{"formula": "junction between AlAs1−xPx (x = 0.5625) and InxGa1−xP (x = 0.375), pseudomorphic on GaAs(001)", "xc": "HSE06 + SOC", "conduction band step from the first layer to the second layer [eV]": 0.352, "valence band step from the second layer to the first layer [eV]": -0.303, "calculated bandgap of the first layer [eV]": 1.902, "calculated bandgap of the second layer [eV]": 1.951}
{"formula": "junction between GaAs1−xSbx (x = 0.75) and InxGa1−xAs (x = 0.3125), pseudomorphic on InP(001)", "xc": "HSE06 + SOC", "conduction band step from the first layer to the second layer [eV]": -0.594, "valence band step from the second layer to the first layer [eV]": 0.549, "calculated bandgap of the first layer [eV]": 0.634, "calculated bandgap of the second layer [eV]": 0.589}
{"formula": "In0.4375Al0.5625As0.375P0.625/GaAs on GaAs(001)", "xc": "HSE06 + SOC", "conduction band step from the first layer to the second layer [eV]": -0.191, "valence band step from the second layer to the first layer [eV]": -0.523, "calculated bandgap of the first layer [eV]": 2.019, "calculated bandgap of the second layer [eV]": 1.304}
{"formula": "junction between AlAs1−xPx (x = 0.0625) and AlxGa1−xAs (x = 0.625), pseudomorphic on Al0.9375Ga0.0625As(001)", "xc": "HSE06 + SOC", "conduction band step from the first layer to the second layer [eV]": 0.237, "valence band step from the second layer to the first layer [eV]": -0.245, "calculated bandgap of the first layer [eV]": 1.969, "calculated bandgap of the second layer [eV]": 1.961}
{"formula": "junction between β-(AlxGa1−x)2O3 (x = 0.375) and β-(AlxGa1−x)2O3 (x = 0.625), pseudomorphic on β-Al1.5Ga0.5O3(−201)", "xc": "a dielectric-dependent hybrid + SOC", "conduction band step from the first layer to the second layer [eV]": 0.491, "calculated bandgap of the first layer [eV]": 6.102, "calculated bandgap of the second layer [eV]": 6.748}
{"formula": "Al0.625Ga0.375N/Al0.0625Ga0.9375N on GaN(0001)", "xc": "HSE06 + SOC", "conduction band step from the first layer to the second layer [eV]": -0.660, "calculated bandgap of the first layer [eV]": 4.310, "calculated bandgap of the second layer [eV]": 3.346}
{"formula": "junction between Ba0.5Sr0.5Hf0.25Sn0.75O3 and KTaO3, pseudomorphic on KTaO3(001)", "xc": "a dielectric-dependent hybrid + SOC", "remark": "this method failed a lab check: barrier for electrons", "conduction band step from the first layer to the second layer [eV]": -1.199}
{"formula": "junction between YScO3 and SrSnO3, pseudomorphic on YScO3(001)", "xc": "a dielectric-dependent hybrid + SOC", "remark": "this method failed a lab check: barrier for electrons", "conduction band step from the first layer to the second layer [eV]": -3.032}
{"formula": "junction between In0.1875Al0.3125Ga0.5As and In0.0625Ga0.9375As0.9375P0.0625, pseudomorphic on GaAs(001)", "xc": "HSE06 + SOC", "conduction band step from the first layer to the second layer [eV]": -0.201, "valence band step from the second layer to the first layer [eV]": -0.102, "calculated bandgap of the first layer [eV]": 1.550, "calculated bandgap of the second layer [eV]": 1.247}
{"formula": "junction between CdxMg1−xTe (x = 0.375) and CdSe1−xTex (x = 0.75), pseudomorphic on CdTe(001)", "xc": "HSE06 + SOC", "conduction band step from the first layer to the second layer [eV]": -0.812, "valence band step from the second layer to the first layer [eV]": -0.320, "calculated bandgap of the first layer [eV]": 2.219, "calculated bandgap of the second layer [eV]": 1.086}
{"formula": "junction between Ge and Zn0.6875Mg0.3125S0.625Te0.375, pseudomorphic on Ge(110)", "xc": "HSE06 + SOC", "remark": "this method failed a lab check: barrier for electrons", "conduction band step from the first layer to the second layer [eV]": 0.195}
{"formula": "Ge0.96875Sn0.03125/ZnSe on GaAs(110)", "xc": "HSE06 + SOC", "remark": "this method failed a lab check: barrier for electrons", "conduction band step from the first layer to the second layer [eV]": 0.110}
{"formula": "junction between GaAs1−xPx (x = 0.6875) and AlxGa1−xP (x = 0.9375), pseudomorphic on AlP(001)", "xc": "HSE06 + SOC", "conduction band step from the first layer to the second layer [eV]": -0.566, "valence band step from the second layer to the first layer [eV]": 0.815, "calculated bandgap of the first layer [eV]": 1.997, "calculated bandgap of the second layer [eV]": 2.246}
{"formula": "junction between AlAs1−xSbx (x = 0.5625) and InxGa1−xAs (x = 0.3125), pseudomorphic on InP(001)", "xc": "HSE06 + SOC", "conduction band step from the first layer to the second layer [eV]": -0.870, "valence band step from the second layer to the first layer [eV]": -0.021, "calculated bandgap of the first layer [eV]": 1.480, "calculated bandgap of the second layer [eV]": 0.589}
{"formula": "junction between Hg0.1875Mg0.8125S0.75Te0.25 and MgSe, pseudomorphic on InP(001)", "xc": "HSE06 + SOC", "conduction band step from the first layer to the second layer [eV]": 0.617, "valence band step from the second layer to the first layer [eV]": 0.718, "calculated bandgap of the first layer [eV]": 2.188, "calculated bandgap of the second layer [eV]": 3.524}
{"formula": "junction between Si1−xGex (x = 0.40625) and Si, pseudomorphic on Si0.5Ge0.5(001)", "xc": "HSE06 + SOC", "conduction band step from the first layer to the second layer [eV]": -0.339, "valence band step from the second layer to the first layer [eV]": 0.208, "calculated bandgap of the first layer [eV]": 0.924, "calculated bandgap of the second layer [eV]": 0.793}
{"formula": "junction between GaAs1−xPx (x = 0.125) and AlxGa1−xAs (x = 0.9375), pseudomorphic on Al0.5625Ga0.4375As(110)", "xc": "HSE06 + SOC", "conduction band step from the first layer to the second layer [eV]": 0.107, "valence band step from the second layer to the first layer [eV]": 0.513, "calculated bandgap of the first layer [eV]": 1.359, "calculated bandgap of the second layer [eV]": 1.979}
{"formula": "junction between InxAl1−xAs (x = 0.375) and AlAs1−xSbx (x = 0.0625), pseudomorphic on AlAs0.9375Sb0.0625(001)", "xc": "HSE06 + SOC", "conduction band step from the first layer to the second layer [eV]": -0.125, "valence band step from the second layer to the first layer [eV]": 0.195, "calculated bandgap of the first layer [eV]": 1.785, "calculated bandgap of the second layer [eV]": 1.856}
{"formula": "junction between GaSb and AlAs1−xSbx (x = 0.6875), pseudomorphic on GaSb(001)", "xc": "HSE06 + SOC", "conduction band step from the first layer to the second layer [eV]": 0.248, "valence band step from the second layer to the first layer [eV]": 0.531, "calculated bandgap of the first layer [eV]": 0.589, "calculated bandgap of the second layer [eV]": 1.368}
{"formula": "junction between In0.5Ga0.5As0.5Sb0.5 and In0.5Al0.5P0.3125Sb0.6875, pseudomorphic on GaSb(001)", "xc": "HSE06 + SOC", "conduction band step from the first layer to the second layer [eV]": 0.716, "valence band step from the second layer to the first layer [eV]": 0.092, "calculated bandgap of the first layer [eV]": 0.335, "calculated bandgap of the second layer [eV]": 1.143}
{"formula": "junction between Zn0.4375Cd0.5625S0.0625Se0.9375 and CdS, pseudomorphic on Hg0.5625Zn0.4375Se(001)", "xc": "HSE06 + SOC", "conduction band step from the first layer to the second layer [eV]": -0.154, "valence band step from the second layer to the first layer [eV]": 0.518, "calculated bandgap of the first layer [eV]": 1.680, "calculated bandgap of the second layer [eV]": 2.044}
{"formula": "junction between In0.1875Al0.8125As0.3125P0.5Sb0.1875 and In0.3125Al0.6875As0.8125P0.1875, pseudomorphic on GaAs(001)", "xc": "HSE06 + SOC", "conduction band step from the first layer to the second layer [eV]": 0.097, "valence band step from the second layer to the first layer [eV]": 0.056, "calculated bandgap of the first layer [eV]": 1.664, "calculated bandgap of the second layer [eV]": 1.817}
{"formula": "BaSnO3/KNbO3 on LaScO3(001)", "xc": "a dielectric-dependent hybrid + SOC", "remark": "this method failed a lab check: barrier for electrons", "conduction band step from the first layer to the second layer [eV]": -0.038}
{"formula": "junction between KTaxSb1−xO3 (x = 0.75) and NaNbO3, pseudomorphic on KTa0.75Sb0.25O3(001)", "xc": "a dielectric-dependent hybrid + SOC", "remark": "this method failed a lab check: barrier for electrons", "conduction band step from the first layer to the second layer [eV]": -0.559}
{"formula": "junction between InxAl1−xAs (x = 0.3125) and InxAl1−xP (x = 0.5625), pseudomorphic on InP(110)", "xc": "HSE06 + SOC", "conduction band step from the first layer to the second layer [eV]": -0.073, "valence band step from the second layer to the first layer [eV]": 0.249, "calculated bandgap of the first layer [eV]": 1.633, "calculated bandgap of the second layer [eV]": 1.809}
{"formula": "junction between Ba0.5Pb0.5Hf0.75Sn0.25O3 and SrxCa1−xZrO3 (x = 0.5), pseudomorphic on Ba0.5Pb0.5Hf0.75Sn0.25O3(001)", "xc": "a dielectric-dependent hybrid + SOC", "remark": "this method failed a lab check: barrier for electrons", "conduction band step from the first layer to the second layer [eV]": 0.765}
{"formula": "junction between PbSnO3 and PbTiO3, pseudomorphic on GdScO3(001)", "xc": "a dielectric-dependent hybrid + SOC", "remark": "this method failed a lab check: barrier for electrons", "conduction band step from the first layer to the second layer [eV]": -0.275}
{"formula": "junction between In0.0625Ga0.9375As0.625P0.375 and AlxGa1−xAs (x = 0.125), pseudomorphic on GaAs(001)", "xc": "HSE06 + SOC", "conduction band step from the first layer to the second layer [eV]": -0.051, "valence band step from the second layer to the first layer [eV]": -0.055, "calculated bandgap of the first layer [eV]": 1.545, "calculated bandgap of the second layer [eV]": 1.439}
{"formula": "junction between InxAl1−xP (x = 0.125) and In0.25Al0.5Ga0.25P, pseudomorphic on In0.125Al0.875P(001)", "xc": "HSE06 + SOC", "conduction band step from the first layer to the second layer [eV]": 0.215, "valence band step from the second layer to the first layer [eV]": -0.246, "calculated bandgap of the first layer [eV]": 2.202, "calculated bandgap of the second layer [eV]": 2.170}
{"formula": "junction between SrZrxGe1−xO3 (x = 0.75) and LaxY1−xScO3 (x = 0.5), pseudomorphic on SrZr0.75Ge0.25O3(001)", "xc": "a dielectric-dependent hybrid + SOC", "remark": "this method failed a lab check: barrier for electrons", "conduction band step from the first layer to the second layer [eV]": 0.673}
{"formula": "junction between GaSb and InxAl1−xAs (x = 0.8125), pseudomorphic on InAs(001)", "xc": "HSE06 + SOC", "conduction band step from the first layer to the second layer [eV]": -0.680, "valence band step from the second layer to the first layer [eV]": 0.658, "calculated bandgap of the first layer [eV]": 0.610, "calculated bandgap of the second layer [eV]": 0.589}
{"formula": "junction between InxGa1−xAs (x = 0.6875) and In0.125Ga0.875As0.6875Sb0.3125, pseudomorphic on InP(001)", "xc": "HSE06 + SOC", "conduction band step from the first layer to the second layer [eV]": 0.368, "valence band step from the second layer to the first layer [eV]": -0.254, "calculated bandgap of the first layer [eV]": 0.477, "calculated bandgap of the second layer [eV]": 0.592}